Calculated properties

An O atom (bonded to 2 Ga and 1 Zn; to 1 In, 2 Ga and 1 Zn without the defect; 2.97 Å from the defect) at interstitial H (charge +1; as a hydroxyl; nearest metals Zn at 2.3 Å, In at 2.6 Å, Ga at 2.6 Å, Zn at 2.7 Å and In at 3.0 Å) in amorphous phase of InGaZnO<sub>4</sub> (270 K/ps quench) was studied in HSE06 on r2SCAN geometries (remark: such values missed their lab check; a learned potential made the glass), where its C_Q (e²qQ/h) of ¹⁷O equals 3.64 MHz.